According to DFT (r2SCAN), antipolar orthorhombic (Pbca) ZrO2 with Se on 1.56% of the anion sites (stress-free, Zr32O63Se cell) (remark: not checked against measurements) has an energy relative to the polar o-phase (Pca2_1) of -12.3 meV per formula unit.

At the DFT (r2SCAN) level, (Ba, Ta) co-doped monoclinic HfO<sub>2</sub> (P21/c) with 6.25% Ba and 12.5% Ta on the cation sites (stress-free, one quasi-random Hf26Ta4Ba2O64 cell) (remark: not checked against measurements) shows an energy relative to the polar o-phase (Pca2_1) of -70.1 meV per formula unit.

According to r2SCAN+rVV10, tetragonal (P42/nmc) Hf0.5Zr0.5O2 with La on 6.25% of the cation sites and P on 6.25% of the cation sites (stress-free, one quasi-random Hf14Zr14La2P2O64 cell) (remark: this method missed its lab check; the polar phase is strongly distorted; a more distorted form of the stress-free polar phase is lower; the tetragonal cell is distorted, and is tetragonal only on average) has an energy relative to the polar o-phase (Pca2_1) of -129.2 meV per formula unit.

At the DFT (PBEsol) level, vanadium- and nitrogen-doped tetragonal ZrO<sub>2</sub> (space group P42/nmc) with V on 3.12% of the cation sites and N on 1.56% of the anion sites (stress-free, one quasi-random Zr31VO63N cell) (remark: the same calculation in r2SCAN+rVV10 missed its lab check) shows an energy relative to the polar o-phase (Pca2_1) of 14.6 meV per formula unit.

According to DFT (LDA), (Ga, V) co-doped monoclinic Hf<sub>0.5</sub>Zr<sub>0.5</sub>O<sub>2</sub> (P21/c) with 9.38% Ga and 9.38% V on the cation sites (stress-free, one quasi-random Hf13Zr13Ga3V3O64 cell) (remark: not checked against measurements) has an energy relative to the polar o-phase (Pca2_1) of -33.0 meV per formula unit.

At the DFT (PBEsol) level, antipolar orthorhombic (Pbca) HfO2 with Pr on 6.25% of the cation sites and compensating vacancies on 1.56% of the O sites (stress-free, one quasi-random Hf30Pr2O63 cell) (remark: not checked against measurements) shows an energy relative to the polar o-phase (Pca2_1) of -9.5 meV per formula unit.

According to DFT (LDA), tetragonal (P42/nmc) ZrO2 with Y on 3.12% of the cation sites and Cl on 1.56% of the anion sites (stress-free, one quasi-random Zr31YO63Cl cell) (remark: the same calculation in r2SCAN+rVV10 missed its lab check) has an energy relative to the polar o-phase (Pca2_1) of 26.4 meV per formula unit.

At the DFT (PBEsol) level, (Ba, W) co-doped monoclinic HfO<sub>2</sub> (P21/c) with 6.25% Ba and 6.25% W on the cation sites (stress-free, one quasi-random Hf28Ba2W2O64 cell) (remark: not checked against measurements) shows an energy relative to the polar o-phase (Pca2_1) of -32.3 meV per formula unit.

According to DFT (r2SCAN), antipolar orthorhombic (Pbca) Hf0.25Zr0.75O2 with Mg on 6.25% of the cation sites and compensating vacancies on 3.12% of the O sites (stress-free, one quasi-random Zr23Hf7Mg2O62 cell) (remark: not checked against measurements) has an energy relative to the polar o-phase (Pca2_1) of -8.3 meV per formula unit.

According to DFT (r2SCAN), Y/W-codoped ZrO<sub>2</sub> in the antipolar Pbca phase, 6.25 cation% Y and 3.12 cation% W (stress-free, one quasi-random Zr29Y2WO64 cell) (remark: not checked against measurements) has an energy relative to the polar o-phase (Pca2_1) of -10.1 meV per formula unit.

At the DFT (r2SCAN) level, (Y, Mo) co-doped monoclinic HfO<sub>2</sub> (P21/c) with 12.5% Y and 6.25% Mo on the cation sites (stress-free, one quasi-random Hf26Y4Mo2O64 cell) (remark: not checked against measurements) shows an energy relative to the polar o-phase (Pca2_1) of -42.4 meV per formula unit.

At the HSE06 on r2SCAN+rVV10 geometries level, antipolar orthorhombic (Pbca) HfO2 with Y on 3.12% of the cation sites and H on 1.56% of the anion sites (stress-free, one quasi-random Hf31YO63H cell) (remark: not checked against measurements) shows an energy relative to the polar o-phase (Pca2_1) of -11.0 meV per formula unit.

According to DFT (r2SCAN), monoclinic ZrO<sub>2</sub>:S (P21/c, S on 3.12% of anion sites) (stress-free, Zr32O62S2 cell) (remark: not checked against measurements) has an energy relative to the polar o-phase (Pca2_1) of -55.4 meV per formula unit.

According to DFT (r2SCAN), Ba-doped monoclinic Hf<sub>0.25</sub>Zr<sub>0.75</sub>O<sub>2</sub> (P21/c) with Ba on 6.25% of cation sites and charge-compensating vacancies on 3.12% of O sites (stress-free, one quasi-random Zr23Hf7Ba2O62 cell) (remark: not checked against measurements) has an energy relative to the polar o-phase (Pca2_1) of -25.5 meV per formula unit.

At the DFT (r2SCAN) level, tetragonal P42/nmc ZrO<sub>2</sub> with Mg and W substituting 3.12% and 3.12% of the cations, respectively (stress-free, one quasi-random Zr30MgWO64 cell) (remark: the same calculation in r2SCAN+rVV10 missed its lab check) shows an energy relative to the polar o-phase (Pca2_1) of 16.1 meV per formula unit.

According to DFT (PBEsol), Ga-substituted Pbca Hf<sub>0.25</sub>Zr<sub>0.75</sub>O<sub>2</sub> (antipolar orthorhombic), Ga/(all cations) = 12.5%, compensating O vacancy site fraction = 3.12% (stress-free, one quasi-random Zr21Hf7Ga4O62 cell) (remark: not checked against measurements; the polar phase is strongly distorted) has an energy relative to the polar o-phase (Pca2_1) of 18.6 meV per formula unit.

According to DFT (PBEsol), Ga-substituted Pbca Hf<sub>0.25</sub>Zr<sub>0.75</sub>O<sub>2</sub> (antipolar orthorhombic), Ga/(all cations) = 6.25%, compensating O vacancy site fraction = 1.56% (stress-free, one quasi-random Zr23Hf7Ga2O63 cell) (remark: not checked against measurements) has an energy relative to the polar o-phase (Pca2_1) of 1.5 meV per formula unit.

At the HSE06 on r2SCAN+rVV10 geometries level, antipolar orthorhombic (Pbca) HfO2 with Ba on 3.12% of the cation sites and Nb on 6.25% of the cation sites (stress-free, one quasi-random Hf29Nb2BaO64 cell) (remark: not checked against measurements) shows an energy relative to the polar o-phase (Pca2_1) of -13.7 meV per formula unit.

At the r2SCAN+rVV10 level, antipolar orthorhombic (Pbca) ZrO2 with Sr on 3.12% of the cation sites and W on 3.12% of the cation sites (stress-free, one quasi-random Zr30SrWO64 cell) (remark: not checked against measurements) shows an energy relative to the polar o-phase (Pca2_1) of -15.9 meV per formula unit.

At the DFT (r2SCAN) level, Gd-doped monoclinic Hf<sub>0.25</sub>Zr<sub>0.75</sub>O<sub>2</sub> (P21/c) with Gd on 6.25% of cation sites and charge-compensating vacancies on 1.56% of O sites (stress-free, one quasi-random Zr23Hf7Gd2O63 cell) (remark: not checked against measurements) shows an energy relative to the polar o-phase (Pca2_1) of -42.3 meV per formula unit.

At the r2SCAN+rVV10 level, the non-polar Pbcn phase of Hf<sub>0.75</sub>Zr<sub>0.25</sub>O<sub>2</sub> with 6.25% of the cations replaced by Al and 1.56% of the O sites vacant for charge compensation (stress-free, one quasi-random Hf23Zr7Al2O63 cell) (remark: not checked against measurements) shows an energy relative to the polar o-phase (Pca2_1) of 59.6 meV per formula unit.

According to HSE06 on r2SCAN+rVV10 geometries, tetragonal P42/nmc Hf<sub>0.5</sub>Zr<sub>0.5</sub>O<sub>2</sub> with Y and P substituting 6.25% and 6.25% of the cations, respectively (stress-free, one quasi-random Hf14Zr14Y2P2O64 cell) (remark: the same calculation in r2SCAN+rVV10 missed its lab check; the tetragonal cell is distorted, and is tetragonal only on average) has an energy relative to the polar o-phase (Pca2_1) of -98.7 meV per formula unit.

At the DFT (LDA) level, Ba/W-codoped HfO<sub>2</sub> in the antipolar Pbca phase, 3.12 cation% Ba and 3.12 cation% W (stress-free, one quasi-random Hf30BaWO64 cell) (remark: not checked against measurements) shows an energy relative to the polar o-phase (Pca2_1) of -23.3 meV per formula unit.

At the r2SCAN+rVV10 level, Al/P-codoped Hf<sub>0.5</sub>Zr<sub>0.5</sub>O<sub>2</sub> in the antipolar Pbca phase, 3.12 cation% Al and 3.12 cation% P (stress-free, one quasi-random Hf15Zr15AlPO64 cell) (remark: not checked against measurements) shows an energy relative to the polar o-phase (Pca2_1) of 0.4 meV per formula unit.